Simulation summary

Task: estimate the HISS result for a substitutional silicon defect (Si_C) near the SiO$_2$-on-SiC interface (4H polytype, (11-20) plane) (0.3 Å into the 4H-SiC from interface 2, at a site bonded to 1 O + 3 Si) (remark: one site in one model; shallow levels aren't counted; includes a wider rearrangement of the stack; its depth differs with its charge).
Answer: stable charge with the Fermi level at the VBM of 4H-SiC 2 e and stable charge with the Fermi level at the CBM of 4H-SiC 0.00 e

Q: What does r2SCAN meta-GGA give for interstitial H near the interface of Al2O3 on 4H-SiC(0001) (4.9 Å into the amorphous Al2O3 from interface 1, the Si face, (0001), of 4H-SiC against Al2O3, bonded to 1 O at charge +1, bonded to 2 Al at charge -1) (remark: one site in one model; shallow levels aren't counted; its depth differs with its charge)?
A: The stable charge with the Fermi level at the VBM of 4H-SiC is 1 e and the stable charge with the Fermi level at the CBM of 4H-SiC is -1 e.